PBEsol gives BaIr2As2 (#139) (remark: without LO-TO splitting) a highest zone-center phonon frequency of 262 cm⁻¹. vdW-DF2 gives SrMgTiPt2 (#119) (remark: without LO-TO splitting) a highest zone-center phonon frequency of 283 cm⁻¹. r2SCAN predicts that Ga2BAs2Sb (#44) (remark: without LO-TO splitting) has a highest zone-center phonon frequency of 589 cm⁻¹. PBEsol gives MgH4O2Cl2 (#12) (remark: without LO-TO splitting) a highest zone-center phonon frequency of 3405 cm⁻¹. PBEsol predicts that Rb2MgCdF6 (#225) (+2.25% biaxial (001) strain at constant perpendicular cell length) (remark: without LO-TO splitting) has a highest zone-center phonon frequency of 454 cm⁻¹. PET-OMAD-S (machine-learned potential) predicts that RuSn2 (#140) ((110)-plane biaxial strain: -1%) (remark: without LO-TO splitting) has a highest zone-center phonon frequency of 242 cm⁻¹. SG4 gives Ni3InSn2 (P6/mmm) (+1.5% biaxial strain in the (0001) plane) (remark: without LO-TO splitting) a highest zone-center phonon frequency of 256 cm⁻¹. HSE06 predicts that CaCo2Si2 (#139) ((001)-plane biaxial strain: +2.4%) (remark: without LO-TO splitting) has a highest zone-center phonon frequency of 383 cm⁻¹.